First-principles data

Within PBEsol+DMFT at 600 K with a fixed double counting, Fe3MnO5 (Cmcm, orthorhombic) (double counting: fixed, bands: pbesol, kelvin: 600) is found to have a DMFT magnetic-ion character of the band-edge states (lesser of the two edge values, 0 if there is no gap or a broad band defines it) of 0.00 %.

Within PBEsol+DMFT at 600 K with a fixed double counting, delafossite FeCuO2 (double counting: fixed, kelvin: 600) is found to have a DMFT magnetic-ion character of the band-edge states (lesser of the two edge values, 0 if there is no gap or a broad band defines it) of 0.00 %.

Cr2FeS4 (C2/m, monoclinic) (double counting: following, kelvin: 600) was studied in r2SCAN+DMFT at 600 K, where its DMFT magnetic-ion character of the band-edge states (lesser of the two edge values, 0 if there is no gap or a broad band defines it) equals 16 %.

Within r2SCAN+DMFT at 600 K, orthorhombic TiLaO3 (Pnma, orthorhombic) (double counting: following, kelvin: 600) is found to have a DMFT magnetic-ion character of the band-edge states (lesser of the two edge values, 0 if there is no gap or a broad band defines it) of 0.00 %.